Calculated properties

RbCoO<sub>2</sub> in I-42d, no. 122, transition: Néel
functional: r2SCAN+rVV10 fit to orders
Curie–Weiss temperature Θ<sub>CW</sub> from exchange parameters fitted to magnetic orderings: -1331 K
spin-wave bandwidth (total-energy mapping method): 167 meV
spin-wave velocity (total-energy mapping): 52.9 km/s

Tl<sub>2</sub>SnCl<sub>6</sub> in Fm-3m, no. 225
functional: DFT-r2SCAN
theoretical density: 4.88 g cm⁻³
cohesive energy (E<sub>coh</sub>): 2.94 eV atom⁻¹